Formula  Space group  System  Functional  Result
Ni3AgSn2Bi  Cm  -  PET-OMat-S (machine-learned potential)  shear modulus (Hill average) 30.73 GPa; Young's modulus (Hill average) 83.24 GPa; Poisson's ratio (Hill average) 0.354; longitudinal speed of sound in a polycrystal 3.796 km/s; transverse speed of sound in a polycrystal 1.803 km/s; elastic Debye temperature 229.0 K
Zn4S3Te  Amm2  neutral Zn self-interstitial, 32-atom cell, from the pure elements  hybrid DFT (HSE06)  formation energy 2.6 eV
Pb2SnMgTeS3  P-1  -  PET-OMAD-S (machine-learned potential)  formation energy -0.6 eV/atom
In4NP3  Pmm2  neutral N vacancy, 32-atom cell  DFT (r2SCAN)  mean outward shift of the defect site's first shell of neighbours 0.020 Å; largest shift of a host atom 0.249 Å